DFT results

When the neutral V<sub>Pd</sub> defect (site 1 of 3) in Sr<sub>2</sub>Pd<sub>4</sub>AuGa<sub>3</sub> (P-4m2) (30-atom cell) is calculated with r2SCAN, the electronic density of states near the Fermi level (within about 0.4 eV) is 0.430 states/eV per atom.
We ran rev-vdW-DF2 on Sc8Se6Te5S (Pm) and found that its atomic volume is 26.2 Å^3/atom.
When the (110) face of Nb<sub>2</sub>MoZn (P4/mmm) (9.2 Å film) is calculated with rev-vdW-DF2, the WF is 4.98 eV.
We ran vdW-DF2 on the neutral V<sub>O</sub> defect (site 2 of 4) in Mn<sub>2</sub>CuAs<sub>2</sub>O<sub>8</sub> (P-1) (26-atom cell) and found that its calculated largest energy gap near the Fermi level is 0.843 eV and its calculated occupied-unoccupied gap is 0.000 eV.
We ran r2SCAN on InGa<sub>4</sub>AlAs<sub>2</sub>N<sub>4</sub> (P1) and found that its CBM effective mass is 0.15 m_0.
When the neutral V<sub>Hf</sub> defect in a sheet of Hf<sub>2</sub>ZrTiTe<sub>8</sub> (36-atom cell, from the pure elements) is calculated with PBEsol, the E<sub>f</sub> is 4.35 eV.
We ran HSE06 on the neutral Sb<sub>Mn</sub> defect in pyrochlore Mn<sub>2</sub>Sb<sub>2</sub>O<sub>7</sub> (44-atom cell) (remark: not the ground state) and found that its total spin moment m<sub>s</sub> of the cell is 34.98 Bohr magnetons and its largest atomic spin magnetic moment is 4.520 Bohr magnetons.
We ran PBEsol+D3 on Ag<sub>2</sub>Au<sub>2</sub>Sn (Cm) (remark: doubtful: it includes the strain energy of another functional's geometry) and found that its energy of mixing ΔE<sub>mix</sub> (reference states: Ag<sub>4</sub>Sn and Au<sub>4</sub>Sn, both in space group I4/m) is -34.24 meV per atom.
We ran r2SCAN on the neutral Al<sub>Ir</sub> defect in IrAl<sub>2</sub>O<sub>6</sub> (P4<sub>2</sub>/mnm) (36-atom cell) and found that its average outward displacement of the defect's nearest neighbors is -0.011 angstrom and its displacement d<sub>max</sub> of the most displaced host atom is 0.120 angstrom.
When the neutral Pd<sub>Ag</sub> defect (next to 2 Ag, 8 Pd and 2 Sn) in Pd<sub>6</sub>Ag<sub>5</sub>Sn (P2/m) (24-atom cell, from the pure elements) is calculated with PBEsol, the E<sub>f</sub> is 0.03 eV.
When Y<sub>2</sub>OS<sub>2</sub> (P2<sub>1</sub>/c) is calculated with HSE06, the smallest interatomic separation is 2.242 angstrom.
We ran r2SCAN on CoPd<sub>2</sub>Cu<sub>3</sub>Sn<sub>2</sub> (Pmmm) and found that its calculated energy gap is 0.00 eV.
We ran PBEsol on the (010) face of Sc<sub>3</sub>As<sub>2</sub>Se (Immm) (10.8 Å film) and found that its WF is 3.65 eV.
We ran r2SCAN on Pt2Ni3GeSi3 (Amm2) and found that its atomic volume is 13.0 Å^3/atom.
We ran HSE06 on Rh4ScSn7 (Amm2) (far pair) (remark: doubtful: it includes the strain energy of another functional's geometry) and found that its pair interaction energy (negative = attractive) is 0.157 eV.
We ran HSE06 on a neutral Au interstitial in Mg4AuSn (R-3m) (24-atom cell, from the pure elements) (remark: doubtful: it includes the strain energy of another functional's geometry) and found that its E<sub>f</sub> is -0.78 eV.
When Na<sub>2</sub>ZrTeO<sub>6</sub> (R-3) is calculated with WC, the calculated largest energy gap near the Fermi level is 2.791 eV and the calculated occupied-unoccupied gap is 2.791 eV.
When MgCd<sub>4</sub>S<sub>3</sub>Te<sub>2</sub> (I-4m2) is calculated with HSE06, the calculated energy gap is 1.74 eV.
We ran SOGGA on the K<sub>Ba</sub> defect in BaPtBi (P-6m2) (1 in 8) and found that its electronic density of states near the Fermi level (within about 0.4 eV) is 0.605 states/eV per atom.
We ran PBEsol on the (11-20) surface of NaGeBiTe3 (P3m1) (6.5 Å film) and found that its γ<sub>surf</sub> is 0.44 J m-2.
When the (010) face of Fe<sub>3</sub>B<sub>4</sub> (Immm) (5.9 Å film) is calculated with PET-OMat-S (machine-learned potential), the γ<sub>surf</sub> is 2.68 J m-2.
We ran HSE06 on the (010) face of Sc<sub>6</sub>NiZn<sub>5</sub> (Cmmm) (6.9 Å film) and found that its WF is 4.03 eV.
When the (110) surface of GaAlNAs (P2221) (7.1 Å film) is calculated with r2SCAN, the CBM depth below vacuum is 4.10 eV.
We ran r2SCAN+rVV10 on the (100) face of TiNi<sub>2</sub>Cu (Pmmn) (4.2 Å film) and found that its electronic density of states near the Fermi level (within about 0.2 eV) is 0.661 states/eV per atom.
When the (110) face of Nb<sub>2</sub>MoCo (P4/mmm) (4.5 Å film) is calculated with r2SCAN (remark: doubtful: it includes the strain energy of another functional's geometry), the γ<sub>surf</sub> is 2.46 J m-2.
We ran HSE06 on BaCuO<sub>4</sub> (P-1) and found that its CBM effective mass is 2.33 m_0.
When the neutral V<sub>Al</sub> defect (next to 8 Al and 4 Ta) in Ta<sub>2</sub>CuAl<sub>5</sub> (P4/mmm) (32-atom cell) is calculated with r2SCAN, the electronic density of states near the Fermi level (within about 0.4 eV) is 0.674 states/eV per atom.
When a thin film exposing the (11-20) face of Pt<sub>7</sub>Ni<sub>2</sub> (about 7 Å thick ({211} on the underlying cubic axes), with Pd for the outermost Pt) is calculated with PBEsol, the electronic density of states near the Fermi level (within about 0.2 eV) is 1.830 states/eV per atom, the spin polarization P close to the Fermi level is -33.20 % and the largest atomic spin magnetic moment is 0.875 Bohr magnetons.
Experimentally, In2O3 (R-3c) has an optical gap of 3.7 eV (corundum (α)). We ran HSE12 on corundum-type In<sub>2</sub>O<sub>3</sub> and found that its calculated largest energy gap near the Fermi level is 3.216 eV and its calculated occupied-unoccupied gap is 3.216 eV.
When the Au<sub>Pd</sub> defect in PtPd<sub>2</sub>In (P4/mmm) (25% Au) is calculated with AM05, the electronic density of states near the Fermi level (within about 0.4 eV) is 0.563 states/eV per atom.
When a thin film exposing the (101) face of SrNi<sub>2</sub>Ga<sub>2</sub> (about 12 Å thick (on the ordered crystal's own axes), with In for the outermost Ga) is calculated with HISS+SOC, the WF is 3.97 eV.
When the (100) surface of EuGa2Al2 (I4/mmm) (8.4 Å film) is calculated with PBEsol, the WF is 4.00 eV.